Computed values

With hybrid DFT (HSE06), we obtain for Mg$_5$P$_4$Sr (space group P-3m1, #164) a ΔH$_f$ of -0.91 eV per atom.

With hybrid DFT (HSE06), we obtain for Bi2Hf5Ti17O48 (space group P2) a ΔH$_f$ of -3.06 eV per atom.

Calculations on Ag$_{16}$Cd$_7$MoSe$_{24}$Si$_8$Te$_8$ (space group Cm, #8) with r²SCAN+rVV10 yield a ΔH$_f$ of -0.30 eV per atom.

Calculations on Ba$_2$BiNbO$_6$ (space group R-3, #148) with hybrid DFT (HSE06) yield a ΔH$_f$ of -2.50 eV per atom.

Calculations on O$_2$Sc$_5$ (space group C2/c, #15) with DFT (r2SCAN) yield a ΔH$_f$ of -1.79 eV per atom.

Calculations on CrHfLiS$_4$ (space group Imma, #74) with DFT (r2SCAN) yield a ΔH$_f$ of -1.51 eV per atom.

Calculations on Mg$_3$N$_4$W (space group I-43m, #217) with hybrid DFT (HSE06) yield a ΔH$_f$ of -0.83 eV per atom.

With DFT (r2SCAN), we obtain for Al$_3$IrTa$_2$ (space group P4/mmm, #123) a ΔH$_f$ of -0.53 eV per atom.

With hybrid DFT (HSE06), we obtain for Zn3Ga4Ge3N10 (space group P1) a ΔH$_f$ of -0.37 eV per atom.

With r²SCAN+U, we obtain for sodium cuprate(III) (space group C2/m, #12) a ΔH$_f$ of -1.14 eV per atom.

With DFT (r2SCAN), we obtain for HfO$_{12}$Ru$_2$Ta$_3$ (space group Cmm2, #35) a ΔH$_f$ of -2.60 eV per atom.

With hybrid DFT (HSE06), we obtain for Al$_{16}$Ga$_8$In$_7$IrO$_{48}$ (space group P1, #1) a ΔH$_f$ of -2.34 eV per atom.